1. adsorbed SiH₄ on bare Re(0001), molecularly adsorbed at 0.95 per nm²: RPBE (remark: partly dissociated, with a bond stretched by over 18%) shortest bond length between an Si atom of the adsorbate and an Re atom of the surface 2.48 Å